Simulation summary

Compound & Symmetry & Case & Theory & Remark & Result & expt. \\
\hline
Sr2ScRuO6 & P4/mmm & P4/mmm order with 33% unlike pairs & DFT-r2SCAN & - & density of electronic states g(E) within roughly 0.4 eV on either side of the Fermi level 0.564 states/eV per atom; total energy with respect to the Fm$\bar{3}$m-ordered phase 165.9 meV/atom & - \\
CuCo$_{3}$N & Pm$\bar{3}$m, no. 221 & - & DFT (LDA) & doubtful & volume 9.5 A^3/atom & - \\
EuCu4Al8 & I4/mmm & - & PBE+U & - & unit-cell parameter a 8.876 Å; c-axis lattice parameter 5.200 Å & a = 8.902, c = 5.105 Å (ThMn12 type) \\
SnIn$_{2}$Sr$_{3}$Ge & Imm2, no. 44 & - & PET-OMat-S (machine-learned potential) & - & bulk elastic modulus 35 GPa & - \\
Au2Sn3Pb & Pn-3m & - & DFT-HSE06 & doubtful & density of electronic states g(E) within roughly 0.4 eV on either side of the Fermi level 0.517 states/eV per atom & - \\
ordered Si$_{1.5}$Ge$_{0.5}$C & C222, no. 21 & - & PET-OMAD-S (machine-learned potential) & - & volume 13.3 A^3/atom & - \\
Al$_{2}$CuNi & Imm2, no. 44 & biaxial ε$_{∥}$ = +1%, (001) plane & DFT-r2SCAN & - & maximum first-shell Al–neighbour separation r$_{max}$ 2.773 Å; perpendicular strain ε$_{⊥}$ along the (001) normal -0.886 % & - \\
Ni$_{4}$NbHf$_{2}$Ge$_{4}$ & Immm, no. 71 & - & SOGGA11 & - & density of electronic states g(E) within roughly 0.4 eV on either side of the Fermi level 0.506 states/eV per atom & - \\